Task: estimate the WC result for tetragonal Fe4 Mn1 [I4/mmm, tetragonal] (remark: doubtful).
Answer: net magnetization 1.38 μB per atom

Task: estimate the DFT-PBE result for tetragonal Au4 Cr1 [I4/m, tetragonal] (ε_[100] = +1%, uniaxial).
Answer: V/N 17.4 Å3/atom

Task: estimate the DFT-r2SCAN result for fcc Ir [Fm-3m, cubic] (4 GPa).
Answer: lattice parameter along the a axis 3.839 Å, mass density 22.56 g/cm^3, mean distance to the closest neighbouring atom 2.715 Å, shortest Ir–neighbor distance in the first coordination shell 2.715 Å, maximum distance from Ir to its first-shell neighbors 2.715 Å and ΔV/V_0 -1.026 %
When Ir (Fm-3m) at ambient pressure is measured, a = 3.84 Å. When Ir (native iridium, Fm-3m) at ambient pressure is measured, the density is 22.65 g/cm³.

Q: What does DFT-PBEsol give for a 2D sheet of S2 Se2 Ta1 W1?
A: The electronic density of states near the Fermi level (within about 0.2 eV) is 0.561 states/eV per atom.

Task: estimate the DFT-PBE result for rhombohedral ordered Hg0.5Zn0.5Te [R3m, rhombohedral].
Answer: mass density 6.531 g/cm^3, mean distance to the closest neighbouring atom 2.746 Å, lattice parameter along the a axis 4.537 Å, lattice constant c 44.60 Å and mean bond length between the Te site and its 4 nearest neighbours 2.784 Å

Q: What does PET-OMAD-S (machine-learned potential) give for rhombohedral Hf3 N7 Ti4 [R-3m, rhombohedral] (16 GPa)?
A: The V/N is 9.6 Å3/atom.

Task: estimate the PET-MAD-S 1.6 (machine-learned potential) result for zinc-blende AlP [F-43m, cubic].
Answer: V/N 20.5 Å3/atom

Q: What does DFT (LDA) give for monoclinic ordered TiSi0.75Ge0.25 [P2/m, monoclinic] ((001) plane strained biaxially by +1%)?
A: The electronic density of states near the Fermi level (within about 0.2 eV) is 0.546 states/eV per atom.